- Na₃Ca₂PaTe₆ (C2/m, #12): r2SCAN+rVV10 formation energy per atom -1.40 eV per atom
- Li₃Pu₃VS₈ (R3̄m, #166): DFT (r2SCAN) formation energy per atom -1.73 eV per atom
- MgPtP (Pmc2₁, #26): DFT (r2SCAN) average QTAIM atomic volume of Mg 6.0 Å³, average QTAIM atomic volume of Pt 24.2 Å³, average QTAIM atomic volume of P 20.9 Å³
- Ca₂LaFe₂GaO₈ (Pm, #6): hybrid DFT (HSE06) maximum magnitude of the atomic-sphere moment μ(Fe) 3.96 μ_B, maximum magnitude of the atomic-sphere moment μ(O) 0.18 μ_B
- Sc2Rh3Au3 (Pmmm): DFT (r2SCAN) computed band gap with SOC 0.00 eV
- Na₃CeY₂O₆ (C2/m, #12): r2SCAN+U O 2p orbital occupancy per atom 5.0, DOS-weighted average of E − E_VBM over occupied O 2p states -4.28 eV
- TiTa₄S₈ (P6₃/mmc, #194): DFT (r2SCAN) d_NN(Ta–S) 2.44 Å, d_NN(Ti–S) 2.47 Å
- Zr₂Co₃Ni (R3̄m, #166): DFT (r2SCAN) C_abs/V of a small sphere in water (400–700 nm) 12 μm²/μm³, C_abs/V of a small sphere in water (700–1350 nm) 3.4 μm²/μm³
- SrCuNpS₃ (Cmcm, #63), recoil-free γ-ray resonance absorption by neptunium-237: DFT (r2SCAN) Np Mössbauer isomer shift with respect to NpAl₂ 24 mm/s
- Co2RhIr (I-4m2): DFT (r2SCAN) bulk resistivity times mean free path along the axis where the product is largest 7.54 ×10⁻¹⁶ Ω m², transport spin polarisation -22 %
- Sc₂NbSi₂ (P4/mbm, #127): DFT (r2SCAN) second-order elastic constant C11 264 GPa, second-order elastic constant C12 58.1 GPa, second-order elastic constant C13 68.4 GPa, second-order elastic constant C33 155 GPa, second-order elastic constant C44 98.0 GPa, second-order elastic constant C66 87.9 GPa
- CaPd6Cu6 (Immm): DFT (r2SCAN) interband contribution to ε_2 at 0.5 eV 82, interband contribution to ε_2 at 0.75 eV 27, interband contribution to ε_2 at 1 eV 21, interband contribution to ε_2 at 1.25 eV 24, interband contribution to ε_2 at 1.5 eV 25, interband contribution to ε_2 at 2 eV 17
- K4HgNp3O12 (Im-3m): r2SCAN+U avg. Bader charge (K) 0.87 e, avg. Bader charge (Hg) 1.19 e, avg. Bader charge (Np) 2.82 e, avg. Bader charge (O) -1.09 e
- C₁₁H₁₁BrO₂ (P1̄, #2): r2SCAN+rVV10 shifted to the HSE06 gap direct absorption edge (α = 1 μm⁻¹) 3.61 eV, computed offset of the absorption onset above the band gap 0.04 eV, direct absorption edge (α = 10 μm⁻¹) 3.89 eV, linear absorption coefficient (direct transitions, 589 nm) 0.00 per μm, ideal solar cell efficiency for a 0.5 μm thick absorber with direct absorption only 0.5 %
- La₂Fe₂GeSi (P4mm, #99): DFT (r2SCAN) (remark: metallic, and in good metals electrons carry most of the heat) Pugh's ductility index (B/G) 2.18, P-wave velocity V_P 4.08 km/s, transverse speed of sound 2.18 km/s, average sound velocity 2.43 km/s, Debye temperature T_D 262 K, glass limit of κ_lat 0.61 W m-1 K-1
- Ca8P5Cl (I-4): DFT (r2SCAN) m_e* (DOS) 2.5 m₀, N_c at 300 K 9.7e+19 per cm³, ΔE to next CB 0.05 eV, hole eff. mass 0.78 m₀, valence band DOS mass 1.3 m₀, effective density of states in the valence band at 300 K 3.6e+19 per cm³
- CaYPd₅Si₂ (P4/mmm, #123): DFT (r2SCAN) avg. Bader charge (Ca) 1.34 e, avg. Bader charge (Y) 1.85 e, avg. Bader charge (Pd) -0.74 e, avg. Bader charge (Si) 0.26 e
- CsF2 (I4/mmm): DFT (r2SCAN) shortest F–F distance 1.96 Å, d_NN(Cs–F) 2.97 Å
- Ti₅Nb₂Pd (I4/mmm, #139): DFT (r2SCAN) largest spin magnetic moment in an atom-centered sphere 0.94 μ_B
- Tl₂Zr(PO₄)₂ (P3̄, #147): r2SCAN shifted to the HSE06 gap ordinary refractive index at 589 nm 1.84, refractive index along the c axis at 589 nm 1.82
- V2Mo3Cr4 (P-3m1): DFT (r2SCAN) cell volume per atom 13.6 Å³ per atom
- Ag₃Ga₂AlSe₆ (I4̄, #82): r2SCAN with spin–orbit coupling spin-orbit split-off energy 0.21 eV, spin-splitting energy ΔE (VB) 34 meV, valence-band spin-splitting strength α_v 0.38 eV Å, CB spin splitting 0.00 meV, spin-splitting parameter α of the conduction band 0.06 eV Å
- LaAu₂Zn₄ (Cmmm, #65): DFT (r2SCAN) cell volume per atom 18.9 Å³ per atom
- TbWN₃ (P2₁/m, #11): DFT (r2SCAN) VB1–VB2 splitting 0.22 eV